According to ωB97X-D3(BJ), an intermediate of the gas-phase ligand exchange Rh(C2H4)2(acac) + AlH3 → RhH(C2H4)2 + AlH2(acac) (singlet, with both the old and the new bonds; acac: acetylacetonate) has a Rh–O distance (bond broken in the reaction) of 2.35 Å, a Mayer bond order of the Rh–O bond broken in the reaction of 0.15, an Al–H distance (bond broken in the reaction) of 1.77 Å, a Mayer bond order of the Al–H bond broken in the reaction of 0.47, a distance between the Rh and H atoms that become bonded in the reaction of 1.66 Å and a MBO of the Rh–H bond that forms in the reaction of 0.47.

According to r²SCAN-D4/SMD//B3LYP-D4 with no outer waters and a literature proton hydration energy, the dissociation of [In(OH)2(H2O)4]⁺ into [In(OH)3(H2O)3] and H⁺ in aqueous solution (remark: the same calculation in ωB97M-V/SMD missed its lab check; the method's mean absolute error on like measurements is 4.0 log units) has a dissociation constant (pKa, 25 °C) of 7.3.

According to DFT (r2SCAN), interstitial N in InGaZnO4 (indium gallium zinc oxide) in P2/m, monoclinic (ordered cations, spin moment of 1 μB in the +2 charge state and 2 μB in the +1 charge state, with the +2 state in a metastable geometry) (remark: one charge is never the lowest (negative U); one charge would lose its carrier to a band) has an offset ΔQ of the potential energy curve minima for charge states +2 and +1 of 5.22 amu^½ Å and a ΔR_max between charge states +2 and +1 of 0.41 Å.

According to r²SCAN-D4//PBE0-D3(BJ), the gas-phase reaction CrCp2 + H2O → CrCp(OH) + CpH (remark: not checked against measurements; the saddle lies below the separated products; a ground state's spin is unsure; the products need a change of spin; the barrier from the reactants' complex may be much higher) has a HTS − ΣH(separated reactants) at 298 K, one step of 104.1 kJ mol⁻¹.

According to HSE06 on r²SCAN+rVV10 geometries, an unsupported 6-cation-layer HfO2 (001) slab cleaved from the monoclinic P21/c phase (adsorbate-free) (remark: this method missed its lab check; the k-mesh can miss a band edge) has an ionization energy from the bulk VBM averaged over both surfaces of 8.50 eV.

According to hybrid DFT (HSE06), a W vacancy in a stack of orthorhombic Hf0.5Zr0.5O2 between W(001) electrodes with 6.0 more O per nm² (outermost electrode layer at interface 1, site coordinated by 2 O + 6 W, 7.5×10¹³ cm⁻²) (remark: one site in one model; includes another atom's leaving its site; includes a wider rearrangement of the stack; another form of the defect shifts it differently; only its sign was checked against measurements) has an electron barrier shift (positive for an increase in effective work function) of -0.19 eV.

According to rev-vdW-DF2, PCl3 on the TiN(111) surface passivated by a complete layer of NH where the next N layer would be (coverage 1.08 × 10¹⁴ cm⁻², molecular state) (remark: not checked against measurements; an idealized termination) has an adsorption energy, defined as E(adsorbate/surface) − E(surface) − E(free adsorbate) of -0.37 eV.

At the r²SCAN+rVV10 level, the band of the bend of OH bonded to Si (mixed with the Si-O stretch of OH bonded to Si; motion of the slab's own bonds; the lower in wavenumber of 2 such; one mode per cell) at the reacting site before the step O-H* + SiMe3Cl → O-SiMe2Cl* + CH4 on amorphous SiO2 with 4.1 OH per nm² (1.5 nm² cell) (remark: one small patch, and a learned potential made the glass; less sure, as it couples to atoms that were held) shows a relative contribution of the named vibration to the band of 62 %.

According to r²SCAN-D4//ωB97X-D3(BJ), the gas-phase dissociative ionization e⁻ + Cu(CNMe) → Cu + CNMe⁺ + 2 e⁻ (CNMe: methyl isocyanide) (remark: not checked against measurements) has a thermochemical threshold at 0 K of 12.20 eV.

At the DFT (PBEsol) level, Cu_4 cluster on the clean distorted cubic TaN(100) surface (unreacted with the surface) (remark: the same calculation in r2SCAN+rVV10 missed its lab check; a soft, vacancy-free slab, unlike the real crystal) shows an energy of the heaped or upright form less the flat-lying form of 0.56 eV.

According to PBE0-D3(BJ)/SMD//B3LYP-D4, the reaction in water in which HF and H3O⁺ jointly split the Ti–N bond of a Ti(OH)3-NH2 cluster mimicking an oxidized titanium nitride surface (1 M pre-complexed etchant, +3 explicit H2O, new metal-ligand bond forms first) (remark: this method missed its lab check; the metal has fewer neighbors than in many solids, so may react far more easily than its film; the metal may hold too few waters; ωB97M-V's barriers on metals are below measured ones) has a Gibbs free energy barrier at 25 °C (largest rise from the reactants or any preceding minimum) of 39.9 kJ mol⁻¹ and a lg(k/s⁻¹) per bond from Eyring theory at 25 °C and c(preassociated etchant) = 1 mol/L of 5.8.

According to DFT (PBEsol), wurtzite-structure AlN with 12.5% cation-site occupancy by silicon and 4.17% charge-compensating metal-site vacancies (fully relaxed, single Al40Si6N48 SQS, single domain) (remark: not checked against measurements) has a stress-form piezoelectric constant (e33) of 1.60 C/m2, a stress-form piezoelectric constant (e31) of -0.58 C/m2, a stress-form piezoelectric constant (e15) of -0.34 C/m2 and an e31,f of -1.06 C/m2.

According to PBEsol at r²SCAN's lattice, the complex formed by interstitial H and substitutional N on the O site in monoclinic gallium sesquioxide (charge 0, at a 3-fold site of O, Cs symmetry, local vibrational mode: the 2nd highest of 3, a bend or wag of H across its bond to N) has a harmonic wavenumber of 1198 cm-1.

At the r²SCAN with HSE06 band edges + a polaron self-interaction correction level, interstitial Al in HfZrO4 (hafnium zirconate) in P21, monoclinic (ordered alloy) (remark: a lower state may be missing; a charge may not be stable; the host's gap may be too narrow) shows a (+3/+2) level relative to the valence band maximum of 4.45 eV and a (+3/+2) level's depth below the conduction band minimum of 1.26 eV.

At the r²SCAN+rVV10 + harmonic transition-state theory on rescaled r²SCAN geometries and vibrations level, O migration by the interstitial mechanism in Nb in Im-3m (under 1 bar of O2, as if the solution stayed dilute and no compound formed) (remark: the same calculation in r2SCAN missed its lab check on diffusivities; beyond the dilute limit, so only a formal value) shows a log10 permeability in atoms/(m·s) at 100 °C of 61.9, a log10 permeability in atoms/(m·s) at 400 °C of 42.2 and a log10 permeability in atoms/(m·s) at 800 °C of 33.2.

At the DFT-LDA level, rutile-type TiO2 with 2 substitutional Dy on the Ti sublattice and 1 vacancy on the O sublattice per 16-formula-unit cell (lowest-energy configuration found, relaxed to zero stress, space group P1, ideal rutile axes with a ≤ b, single domain at 0 K and constant strain) (remark: the same calculation in r2SCAN+rVV10 missed its lab check; the rutile cell is partly reconstructed; the rutile cell can't hold a distortion that may lower it; the cell is polar, so this may be a frozen ferroelectric's response; undoped rutile TiO2 comes out much too soft) shows a static relative permittivity εr (lowest principal value) of 35.3, an intermediate principal static dielectric constant of 72.4 and a maximum static dielectric eigenvalue ε_max of 180.

According to ωB97M-V//PBE0-D3(BJ), the gas-phase reaction BiH2(NCO) → BiH2 + NCO (remark: not checked against measurements) has an enthalpy of bond dissociation at 298 K of 275.3 kJ mol⁻¹, a G(products) − G(reactants) at 298 K and 1 bar of 232 kJ mol⁻¹, a G(products) − G(reactants) at 500 K and 1 bar of 201 kJ mol⁻¹ and a G(products) − G(reactants) at 700 K and 1 bar of 171 kJ mol⁻¹.

According to scalar-relativistic MP2, the beryllium–antimony neutral-atom pair in isolation (ΔE = E_pair − ΣE_atom, lowest electronic state identified) (remark: not checked against measurements) has an interaction energy at a separation of 1.5 Å of 6.282 eV, an interaction energy at a separation of 1.6 Å of 3.744 eV, an interaction energy at a separation of 1.8 Å of 0.811 eV, an interaction energy at a separation of 2 Å of -0.154 eV and an interaction energy at a separation of 2.2 Å of -0.693 eV.

At the r²SCAN on r²SCAN+rVV10 geometries level, the reaction Si-H + HF → Si-F + H2 of one molecule with one Si-H bond in H12Si108 model of a-Si:H with 10% H (mean value for 3 representative bonds) (remark: barely checked against measurements; a learned potential made the glass; probably about 0.2 eV too low, to judge by coupled cluster on molecules) shows an activation energy relative to the molecule's lowest-energy state next to the bond of 1.39 eV.

According to optB88-vdW//r²SCAN+rVV10, tricarbonyl(trimethylenemethane)ruthenium adsorbed on a full inhibitor layer of methanethiol (bound by MeSH → CH3S* + ½ H2; 6.3 per nm²) on bare Ru(0001) (1.57 nm² cell) (remark: not checked against measurements) has an energy of molecular adsorption, with negative values meaning bound of -0.40 eV.

According to optB88-vdW//rev-vdW-DF2, the MoF6 + Si → MoF5 + SiF reaction with all species adsorbed on Mo(110) (remark: this method puts whole depositions too far uphill; an adsorbed state has a lower form, perhaps behind a barrier) has a reaction energy relative to isolated adsorbed species, without coadsorbate interactions of -1.99 eV.

At the DD-RSH-CAM level, substitutional Al on the Ge site in GeSi3 in P-4m2, tetragonal (ordered alloy) (remark: this method missed its lab check) shows a highest stable charge state of 0.00 e and a lowest value of q among the stable charge states of -1 e.

At the scalar-relativistic r²SCAN level, the neon–xenon neutral-atom pair in isolation (ΔE = E_pair − ΣE_atom, lowest electronic state identified) (remark: this method missed its lab check on noble gases' repulsion below 80 eV) shows an interaction energy at a separation of 1.8 Å of 6.368 eV, an interaction energy at a separation of 2 Å of 3.357 eV, an interaction energy at a separation of 2.2 Å of 1.712 eV, an interaction energy at a separation of 2.4 Å of 0.844 eV, an interaction energy at a separation of 2.6 Å of 0.399 eV and an interaction energy at a separation of 2.8 Å of 0.178 eV.

At the transition-state theory on r²SCAN-D4//PBE0-D3(BJ) level, the gas-phase reaction MoO2HI → MoO2 + HI (remark: not checked against measurements; the saddle lies below the separated products; the products need a change of spin) shows a log10 of the high-pressure-limit rate constant in s⁻¹ at 200 °C of -17.6, a log10 of the high-pressure-limit rate constant in s⁻¹ at 300 °C of -11.6 and a log10 of the high-pressure-limit rate constant in s⁻¹ at 400 °C of -7.3.